[LDA (VWN)] MoW₂ in Cmcm, (001) face, film 8.9 angstroms in thickness (remark: doubtful: it includes the strain energy of another functional's geometry): surface energy = 3.53 J/m^2
[HISS+SOC] LiBaGaP2 in C2/m, (110) surface, 7.6 Å film (remark: doubtful: it includes the strain energy of another functional's geometry): surface energy = 0.93 J/m^2
[vdW-DF2] Zn₄Cu₄Hf in I4/mmm, (100) face, film 8.4 angstroms in thickness (remark: doubtful: it includes the strain energy of another functional's geometry): surface energy = 0.83 J/m^2
[DFT-r2SCAN] Ir₂Mo in I4₁/amd, (001) face, film 5.8 angstroms in thickness: surface energy = 3.64 J/m^2
[PET-OMAD-S+D3(BJ) (machine-learned potential)] Cd₂STe in Pmn2₁, (100) face, film 8.7 angstroms in thickness: surface energy = 0.51 J/m^2
[PET-OMat-S (machine-learned potential)] rhombohedral Ni₃S₂, (0001) face, film 9.3 angstroms in thickness: surface energy = 1.13 J/m^2
[N12] NiCr₄ in Fmmm, (010) face, film 7.7 angstroms in thickness (remark: doubtful: it includes the strain energy of another functional's geometry): surface energy = 3.13 J/m^2
[WC] BiSnPt₂ in Pmmn, (001) face, film 14.8 angstroms in thickness (remark: doubtful: it includes the strain energy of another functional's geometry): surface energy = 0.75 J/m^2
[optB88-vdW] WTaCN in P6̄m2, (112̄0) face, film 4.4 angstroms in thickness (remark: doubtful: it includes the strain energy of another functional's geometry): surface energy = 3.47 J/m^2
[DFT-HSE06] Ga₂CaSiN₄ in I4̄2m, (100) face, film 4.9 angstroms in thickness: surface energy = 2.09 J/m^2
[DFT-HSE06] CoMn₃Si in P2₁3, (001) face, film 6.0 angstroms in thickness (remark: doubtful: it includes the strain energy of another functional's geometry): surface energy = 1.28 J/m^2
[DFT-PBEsol] Pd₃Zr in I4/mmm, (100) face, film 7.9 angstroms in thickness: surface energy = 2.16 J/m^2
[DFT-r2SCAN] CaZrP in P4/nmm, (100) surface, 10.3 Å film: surface energy = 1.27 J/m^2
[HSE03] Ni₅Ir in P6̄2m, (101̄0) face, film 3.8 angstroms in thickness (remark: doubtful: it includes the strain energy of another functional's geometry): surface energy = 1.60 J/m^2
[HSE12s] vacancy-ordered double perovskite HfCs₂Br₆ in Fm3̄m, (111) face, film 6.2 angstroms in thickness (remark: doubtful: it includes the strain energy of another functional's geometry): surface energy = 0.05 J/m^2
[DFT-HSE06] BaCaIrGa in R3m, (11-20) surface, 8.6 Å film (remark: doubtful: it includes the strain energy of another functional's geometry): surface energy = 0.59 J/m^2
[r2SCAN+SOC] Al₆Sc₂Y in P6/mmm, (101̄0) face, film 6.7 angstroms in thickness (remark: doubtful: it includes the strain energy of another functional's geometry): surface energy = 1.38 J/m^2
[MACE-MPA-0 (machine-learned potential)] Ga₄ZnMg₃ in Immm, (100) face, film 6.0 angstroms in thickness: surface energy = 0.54 J/m^2
[DFT-r2SCAN] InAg₂ in Pnma, (100) face, film 11.9 angstroms in thickness: surface energy = 0.82 J/m^2
[DFT-PBEsol] Co₅Fe in Cmmm, (010) face, film 15.8 angstroms in thickness: surface energy = 3.03 J/m^2
[DFT-PBEsol] MoTi₃C₄ in R3̄m, (112̄0) face, film 6.1 angstroms in thickness: surface energy = 3.57 J/m^2
[DFT-HSE06] Ta₂Ca₂O₇ in C2/m, (110) face, film 10.9 angstroms in thickness: surface energy = 0.75 J/m^2
[DFT-r2SCAN] CaBa₈ in I4/mmm, (101) face, film 11.2 angstroms in thickness: surface energy = 0.39 J/m^2
[DFT-r2SCAN] BiCuSF₂ in Cmcm, (100) face, film 3.8 angstroms in thickness: surface energy = 0.23 J/m^2